Simulation summary

crystal & symmetry & system & method & result \\
\hline
MnIr5 & Cmmm & - & SevenNet-l3i5 (machine-learned potential) & bulk modulus B_0 296 GPa \\
tetragonal Pt3Al & P4/mbm & Sn at the Pt position (Sn_Pt) (site 3 of 3), 1/24 substitution & r²SCAN & length of lattice vector a 5.477 Å; cell length c 7.960 Å; ΔV/V (per-atom volumes) 1.183 % \\
CaIr2SiGe & P4/nmm & (100) surface, 4.1 Å film & HSE & DOS within ~0.2 eV of E_F 0.350 states/eV per atom \\
Ta2Mo3 (001) & P4/mmm & 8.0 Å slab & HSE & DOS within ~0.2 eV of E_F 1.218 states/eV per atom \\